Calculated properties

SrSn2Te3 (Pmc2_1) | HSE | calculated smallest direct gap: 0.91 eV | calculated energy gap including spin-orbit interaction: 0.82 eV | calculated smallest direct gap including spin–orbit coupling (SOC): 0.86 eV
TlAgFeCl5 (C2/c) | HSE | calculated smallest direct gap: 1.93 eV | calculated energy gap including spin-orbit interaction: 1.90 eV
C10H12I8N2Te (C2/c) | HSE | calculated smallest direct gap: 1.53 eV | calculated energy gap including spin-orbit interaction: 1.33 eV | calculated smallest direct gap including spin–orbit coupling (SOC): 1.36 eV
TlPbNpBr6 (Cc) | HSE | calculated smallest direct gap: 3.23 eV
Ra3TiS5 (I4/mcm) | HSE | calculated smallest direct gap: 2.43 eV | calculated energy gap including spin-orbit interaction: 2.44 eV | calculated smallest direct gap including spin–orbit coupling (SOC): 2.44 eV
monoclinic scandium oxide fluoride | HSE | calculated smallest direct gap: 6.54 eV | calculated energy gap including spin-orbit interaction: 6.40 eV
Sr2Mn2O5 (Cmmm) | HSE | calculated smallest direct gap: 2.16 eV
Sr2ScWO6 (R-3) | HSE | calculated smallest direct gap: 1.37 eV
Cs3ErY2S6 (C2/m) | r2SCAN+rVV10 (remark: 4f levels left out) | calculated smallest direct gap: 2.76 eV
SrGeSe3 (C2/m) | HSE | calculated smallest direct gap: 2.16 eV | calculated energy gap including spin-orbit interaction: 1.97 eV
Sr2VWO6 (C2/m) | r2SCAN+U | calculated smallest direct gap: 0.93 eV | calculated energy gap including spin-orbit interaction: 0.91 eV
ZrAsO4 (Cm) | HSE | calculated smallest direct gap: 5.57 eV | calculated energy gap including spin-orbit interaction: 5.34 eV
RbCuMnSe2 (I-4m2) | HSE | calculated smallest direct gap: 2.63 eV
RbCd3Cl7 (C2/m) | HSE | calculated smallest direct gap: 4.01 eV | calculated energy gap including spin-orbit interaction: 3.98 eV
wurtzite carborundum | HSE | calculated smallest direct gap: 5.06 eV | calculated energy gap including spin-orbit interaction: 3.16 eV; vs experiment: band gap = 3.2 eV (2H); SiC (3C, F-43m): smallest direct gap = 6.0 eV (298 K)
Rb2TlBr5 (I4mm) | HSE | calculated smallest direct gap: 2.38 eV | calculated energy gap including spin-orbit interaction: 2.08 eV | calculated smallest direct gap including spin–orbit coupling (SOC): 2.25 eV